First-principles data

S on Ga's site in free-standing monolayer GaS was studied in DFT-HSE06 (remark: such values missed their lab check), where its ε(+1/0) − Ev equals 0.67 eV, its Ec − ε(+1/0) equals 2.56 eV, its (+1/0) transition level referenced to vacuum equals -6.10 eV, its ε(0/−1) − Ev equals 1.19 eV, its Ec − ε(0/−1) equals 2.05 eV and its (0/-1) transition level referenced to vacuum equals -5.58 eV.
A surface Zn atom (bonded to 5 O; 1.3 Å below the adsorbate-free surface's top heavy atom) beside the adsorbed product of the step O-H* + O-GaMe2* → (O)2GaMe* + CH4 (earlier: GaMe3 binds at O-H and loses Me as CH4) on amorphous InGaZnO4 surface with OH at an areal density of 6.9 nm⁻² (adsorbed at a surface density of 0.86 × 10¹⁴ per cm²) was studied in PBEsol ΔSCF on r2SCAN+rVV10 geometries (remark: its lab check passed, but had no case like this; one small patch, and a learned potential made the glass; the surface is metastable, as it has a lower form; the product may have lower forms), where its Zn 2p3/2 relative binding energy (substrate line set to zero) equals 0.18 eV.
Within DFT (LDA), Ti-doped monoclinic HfO2 (P21/c) with 12.5% of cation sites substituted (coherent with the (111) plane of the polar phase at 0% biaxial strain, in its own most stable orientation, one SQS supercell (Hf28Ti4O64)) (remark: not checked against measurements) is found to have a calculated energy gap (counting any defect levels) of 3.1 eV.
Within TASK, an N vacancy near the interface of a SiO2 layer on top of Si3N4 (interface 2, depth 6.2 Å into a-Si3N4, 3 silicon neighbors) (remark: one site in one model; a metastable level in HSE06; the glass itself may hold the carrier; a nearby site is lower; a lower state of another sort isn't counted; the same calculation in HSE06 missed its lab check) is found to have a +2/+1 CTL referenced to the VBM of amorphous Si3N4 of 0.21 eV.
an antiparallel two-layer stack whose upper SnS2 layer glides over the lower ZrS2 layer from AbC AcB to AbC BaC stacking order (stacking written from the bottom layer up, anion sites capitalized, lattice mismatch fully accommodated by strain) was studied in rev-vdW-DF2 (remark: not checked against measurements; sensitive to the choice of valence shells), where its interlayer binding energy (in AbC AcB stacking) equals 18.05 meV/Å², its sliding barrier (out of AbC AcB stacking) equals 21.95 meV per unit cell, its sliding barrier per area (out of AbC AcB stacking) equals 1.885 meV/Å², its sliding barrier (out of AbC BaC stacking) equals 7.77 meV per unit cell and its peak interlayer shear stress (out of AbC AcB stacking) equals 397 MPa.
Within optB88-vdW//rev-vdW-DF2, Al–CH3 bond cleavage in adsorbed Al(CH3) to give adsorbed fragments on Ru(0001) (remark: this method puts whole depositions too far uphill) is found to have a ΔE of reaction with adsorbates at infinite separation of 0.33 eV.
Within r2SCAN+rVV10//rev-vdW-DF2, the reaction SiHCl3* → SiHCl2* + Cl* on Si-terminated Mo3Si(110) (remark: not checked against measurements) is found to have a ΔE of reaction with adsorbates at infinite separation of -0.93 eV.
Within LAK on r2SCAN geometries, SiGe (F-43m) at a substitutional In doping level of 3.7×10²⁰ cm⁻³ (Ge-site dopant fraction x = 1.56%) (ordered alloy supercell, periodic charge-neutral doping, pristine r2SCAN lattice constants, SOC not included) (remark: the same calculation in HSE06 missed its lab check) is found to have an optical m* for p-type carriers of 0.338 mₑ and a plasma energy Ep without background dielectric screening of 1.22 eV.
the gas-phase ion-pair formation e⁻ + Co(CO)2(NO) → Co(CO)(NO)⁻ + CO⁺ + e⁻ was studied in r2SCAN-D4//ωB97X-D3(BJ) (remark: not checked against measurements), where its thermodynamic threshold energy at 0 K equals 14.18 eV.
Within ωB97M-V/C-PCM//B3LYP-D4, the aqueous cleavage of the Si-O bond of Si(OSiH3)(CH3)2-OSiH3 (a cluster model of a low-k organosilicate) by HF with H3O⁺ (3 further explicit waters, etchant at 1 mol/L, its parts already together, direct path with no adduct) (remark: this method missed its lab check) is found to have a Gibbs free energy of association of the separated reactants into the reactant complex at 25 °C of 34.8 kJ mol⁻¹, a ΔG‡ relative to separated reactants (Si–F forming, Si–O breaking, 3 H transfers, 25 °C) of 87.6 kJ mol⁻¹ and a G_rel of the product complex (25 °C, reference: infinitely separated reactants) of 14.6 kJ mol⁻¹.
Within rev-vdW-DF2 on r2SCAN+rVV10 geometries, one CO molecule in hydrogenated amorphous silicon nitride (SiN:H) with 20% H (modelled as Si44N62H26) (at one cell's lowest site, centred 2.99 Å from the nearest atom of the undisturbed glass, closest contact C to H 2.55 Å) (remark: not checked against measurements; the glass is a bond-switching model; for the intact gas, which may also react with the glass) is found to have a solution energy (relative to the free gas, negative if bound) of -0.45 eV.
Within CCSD(T)//ωB97X-D3(BJ), the gas-phase dissociation GeH2(NMe2) → GeH(NMe2) + H (remark: not checked against measurements) is found to have a BDE(0 K) of 1.65 eV.
Within DFT-PBEsol, the band of the bend of SiH bonded to Ge and two Si (2 modes per cell) at the reacting site after the step Si2H6(g) → Si2H5* + H* (at the two atoms of one dimer (bare Si and bare Ge)) on Si(001)-(2×1) slab with the remaining surface sites passivated by hydrogen (2.4 nm² supercell) (remark: the product may have lower forms) is found to have an ω_harm (intensity-weighted mean) of 586 cm^-1.
gaseous HfBr(NMe2)3 (name: bromotris(dimethylamido)hafnium) was studied in ωB97M-V without VV10//ωB97X-D3(BJ) (remark: not checked against measurements), where its rotationally averaged electronic polarisability in the static limit equals 25.1 Å³.
The reaction Zr(Me2amd)* + 3 F* → Zr vacancy + ZrF3(Me2amd)(g) (Me2amd = N,N'-dimethylacetamidinate) at a top Zr atom (originally bonded to already come out onto the surface, 6.4 Å from its site, and has 6 F) on F-covered monoclinic ZrO2(-111), 18.0 F atoms/nm² (1.33 nm² supercell with the surface rebuilt) was studied in RPBE//r2SCAN+rVV10 (remark: not checked against measurements; includes a rearrangement of the surface; the surface has many rebuilt forms, and lower ones may exist; the surface is metastable, as it has a lower form), where its energy change on desorption of the etch product equals 0.31 eV.
the gas-phase dissociative electron attachment e⁻ + AsCl2(NEtMe) → AsCl(NEtMe)⁻ + Cl was studied in CCSD(T)//ωB97X-D3(BJ) (remark: not checked against measurements), where its thermodynamic threshold energy at 0 K equals 1.84 eV.
the aqueous conversion of [Ca(H2O)9]²⁺ (tricapped trigonal prismatic, singlet) to [Ca(H2O)7]²⁺ (pentagonal bipyramidal, singlet) (balanced by liquid water) was studied in LC-ωPBE-D3(BJ)/SMD//B3LYP-D4 with no outer waters (remark: not checked against measurements), where its standard Gibbs energy change (ΔG°, 25 °C) equals -25.9 kJ mol⁻¹.
Within DFT-r2SCAN, an O dangling bond (backed by one Si) with added H near the interface of SiO2 on Si(111) (z = 4.2 Å into amorphous SiO2, with z = 0 at interface 1) (remark: one site in one model; shallow levels aren't counted; a lower structure may be missing) is found to have a defect charge stable across the Si bandgap of 0.00 e.
Within DFT-HSE06, an O vacancy with added H near the interface of amorphous SiO2 on amorphous InGaZnO4 (model 2) (1.2 Å into the amorphous InGaZnO4 from interface 1) (remark: one site in one model) is found to have an integrated spin density in charge state +1 of 0.00 μ_B, a shortest bond length of the H atom, to Zn, charge state +1 of 1.694 angstrom and an IAO charge on the hydrogen atom (q = +1) of -0.52 e.
Within r2SCAN+rVV10, an MFM capacitor at V = 0 (film: Pca21 Hf0.5Zr0.5O2 (001), both electrodes: W (110)) (8 cation planes thick, ordered alloy, bcc W strained to fit the film, abrupt single-domain model, polarization counted from cubic fluorite, with La in place of all the outermost cations and 1/2 O removed for each outermost cation at its top interface, polarized toward the top interface, planes counted from the interface that the polarization points away from) (remark: not checked against measurements) is found to have an electronic density of states D(EF) in cation layer 1 of 0.090 per eV per cation, an electronic density of states D(EF) in cation layer 2 of 0.0055 per eV per cation, an electronic density of states D(EF) in cation layer 3 of 0.00029 per eV per cation, an electronic density of states D(EF) in cation layer 4 of 2.6e-05 per eV per cation, an electronic density of states D(EF) in cation layer 5 of 4.6e-05 per eV per cation and an electronic density of states D(EF) in cation layer 6 of 0.00056 per eV per cation.
Within TASK, O_i near the a-Al2O3/a-InGa3Zn2O8 interface (2.9 Å from interface 2 in a-Al2O3, bonded to 4 Al for q = +2 and to 3 Al for q = -2) (remark: one site in one model; the same calculation in HSE06 missed its lab check) is found to have an effective correlation energy U (negative for negative-U behavior), charge state 0 of 1.48 eV and an effective correlation energy U (negative for negative-U behavior), charge state -1 of 0.21 eV.
Within r2SCAN on r2SCAN+rVV10 geometries, a freestanding (-111)-oriented monoclinic Hf0.5Zr0.5O2 (P21/c) thin film with a thickness of 6 cation layers (Hf and Zr in alternate planes, bare, doped with 2 Y for Hf and 1 O vacancy per 44 Å² cell, dopants in the outermost cation layer) (remark: the same calculation in r2SCAN+rVV10 missed its lab check) is found to have an energy of segregation from the film centre (negative if exothermic) of -1.085 eV per Y.
An O atom (bonded to 3 Ga at 1.80 to 2.17 Å) in amorphous Ga-Zn oxide (Ga:Zn = 2:1) (defect-free, quenched sample 1) was studied in LAK on r2SCAN geometries (remark: such values missed their lab check; a learned potential made the glass), where its ¹⁷O NMR quadrupolar coupling parameter C_Q equals 5.02 MHz.
the gas-phase dissociation Ti(MeCp)F3 → TiF3 + MeCp was studied in r2SCAN-D4//ωB97X-D3(BJ) (remark: not checked against measurements), where its BDE(0 K) equals 3.26 eV.